r2SCAN on HSE06 geometries gives the Pt interstitial in alpha-alumina (R-3c, rhombohedral) (charge -1, spin 1/2, about C1 symmetry) (remark: this charge is never the stable one) an integrated spin density summed over all Al sites of 0.21 electrons, an integrated spin density summed over all O sites of 0.57 electrons and an integrated spin density summed over all Pt sites of 0.21 electrons.
PBEsol on HSE06 geometries gives Zn on Al's site next to Zn on Al's site in wurtzite AlN (P63mc) (charge -1, spin 1/2, about Cs symmetry) an integrated spin density summed over all Al sites of 0.02 electrons, an integrated spin density summed over all N sites of 0.87 electrons and an integrated spin density summed over all Zn sites of 0.10 electrons.